When Ni on the Pt site (Ni_Pt) (8-fold site) in AuPt2Zn7 [P3m1] (substituted fraction x = 1/6) is calculated with HSE06, the D(E) averaged from about 0.4 eV below to about 0.4 eV above EF is 0.270 states/eV per atom. We ran rVV10 on Te on the S site (Te_S) (site 2 of 2) in Ge3S2Se [P2_1/m] (substituted fraction x = 1/8) and found that its energy of substitution is 0.86 eV. When a (11-20)-oriented surface of ordered Ga0.5Al0.5Bi [R3m] (9.0 Å thick layer) is calculated with HSE06, the CBM depth below vacuum is 3.63 eV. We ran PBEsol on a (110)-oriented surface of MgZn2Zr [Fm-3m] (20.7 Å thick layer) and found that its electron work function is 4.36 eV. When Pt2S3Se [Cm] is calculated with r²SCAN+D3(BJ)+SOC, the formation energy per atom is -0.50 eV/atom. We ran LDA on Cl6MgMn2 [C2/m] (remark: not the ground state) and found that its average electron effective mass is 1.83 m_0. When ordered ScTe0.5Se0.5 [P6_3/mmc] is calculated with SCAN+rVV10 (remark: doubtful: it includes the strain energy of another functional's geometry), the formation energy per atom is -1.58 eV/atom. We ran LAK on Bi2O6ScY [P1] and found that its photon energy at which the absorption coefficient reaches 10 μm⁻¹ is 3.639 eV, its reflectance at 589 nm is 15.97 %, its real refractive index (589 nm) is 2.332, its extinction coefficient k at 589 nm is 0.000, its real refractive index (193 nm) is 2.373 and its extinction coefficient k at 193 nm is 1.523. We ran HSE06 on a (001)-oriented surface of Ca8In2Pt [C2/m] (20.2 Å thick layer) and found that its electron work function is 2.91 eV. When HfP2O6F2 [P-3m1] is calculated with rVV10 (remark: without LO-TO splitting), the highest Γ-point phonon frequency is 1108 1/cm. We ran PBEsol on Zr on the Ta site (Zr_Ta) in trirutile MgO6Ta2 (substituted fraction x = 1/8) and found that its energy of substitution is 1.05 eV. We ran r2SCAN on a neutral Ga antisite on the Cu site (Ga_Cu) in CuGa2Te4 [P-42m] (28-atom supercell) and found that its average outward breathing displacement of the defect's nearest neighbours is 0.077 Å and its maximum host-atom displacement Δr_max is 0.105 Å. When a (100)-oriented surface of CoMo2Ni [I4/mmm] (7.4 Å thick layer) is calculated with r2SCAN, the D(E) averaged from about 0.2 eV below to about 0.2 eV above EF is 0.823 states/eV per atom, the spin polarization ratio near the Fermi energy is 10.49 % and the max. atomic spin moment ms is 1.584 μ_B. We ran HISS+SOC on the (110) surface of TiPt2Al [P4/mmm] (8.0 Å film) (remark: doubtful: it includes the strain energy of another functional's geometry) and found that its surface formation energy is 1.92 J/m2. When a neutral missing Te atom (v_Te) in Cd2S2TeZn [Cm] (36-atom supercell) is calculated with HSE06, the calculated max. energy gap near EF is 1.890 eV and the calculated HOMO-LUMO gap is 1.890 eV. When a (100)-oriented surface of In2Rh2Sn [P4/mbm] (7.1 Å thick layer) is calculated with rev-vdW-DF2, the D(E) averaged from about 0.2 eV below to about 0.2 eV above EF is 0.686 states/eV per atom. We ran vdW-DF2 on a sheet of SiP [R-3m] (3 layers) and found that its energy of cleavage is 0.35 J/m2. When S on the At site (S_At) (site 3 of 3) in At4Ta [C2/m] (substituted fraction x = 1/24) is calculated with r²SCAN+D3(BJ), the energy of substitution is 0.10 eV. When Ag4CuIn [Amm2] is calculated with r2SCAN, the D(E) averaged from about 0.2 eV below to about 0.2 eV above EF is 0.288 states/eV per atom. We ran PBEsol on a thin film exposing the (110) face of PtScSn (around 9 Å in thickness) and found that its calculated band gap Eg is 0.00 eV. We ran r2SCAN on Cr2Mn [P-3m1] (remark: doubtful: a missing or small moment may come from starting with too little spin, or none) and found that its formation energy per atom is 0.35 eV/atom. When Sb substituting for S (site 2 of 3) in Ga8Te5S3 [P3m1] (1 in 9) is calculated with TASK (remark: doubtful), the net magnetic moment of the simulation cell (spin only) is 0.125 μ_B and the max. atomic spin moment ms is 0.033 μ_B. We ran r2SCAN on a (10-10)-oriented surface of AlCHf2 MAX phase [P6_3/mmc] (14.0 Å thick layer) and found that its D(E) averaged from about 0.2 eV below to about 0.2 eV above EF is 0.424 states/eV per atom. When Pb3Ru2Sn [Fmm2] is calculated with SevenNet-l3i5 (machine-learned potential), the Voigt–Reuss–Hill shear modulus is 18.71 GPa, the VRH Young's modulus is 52.44 GPa, the ω_max(Γ) of the simulation cell is 178.5 1/cm, the alloy formation enthalpy from the I4/mcm parent compounds RuSn2 and RuPb2 is -7.883 meV per atom, the Hill-averaged Poisson ratio is 0.401 and the longitudinal sound speed in the polycrystalline material is 3.103 km/s. When CrH6Sc2 [Fm-3m] is calculated with PBEsol, the formation energy per atom is -0.57 eV/atom. We ran r2SCAN on MnPdCu4 [F-43m] and found that its cell length a is 6.756 Å. We ran r2SCAN on a (110)-oriented surface of NbSi6W2 [I4/mmm] (6.8 Å thick layer) and found that its D(E) averaged from about 0.2 eV below to about 0.2 eV above EF is 0.617 states/eV per atom. When ordered PdIn0.5Ga0.5 [P4/mmm] is calculated with PBEsol, the formation energy per atom is -0.57 eV/atom. We ran r²SCAN+SOC on Ge2Ni5Ru2Si2 [P3m1] and found that its D(E) averaged from about 0.4 eV below to about 0.4 eV above EF is 0.556 states/eV per atom. We ran r2SCAN on a thin film exposing the (110) face of AuMgSr2 (roughly 8 angstroms thick, using the ordered phase's crystallographic axes) and found that its electron work function is 2.53 eV. We ran HSE06 on BiNbTi6 [Amm2] and found that its calculated band gap Eg is 0.00 eV. We ran r2SCAN on P on the O site (P_O) (next to 1 Al) in Al2Ca3O6 [I4/mmm] (substituted fraction x = 1/30) and found that its cell length a is 3.672 Å, its c lattice constant is 19.27 Å, its average distance from the dopant site to its nearest neighbor is 2.254 Å and its per-atom volume change ΔV/V0 is 2.991 %.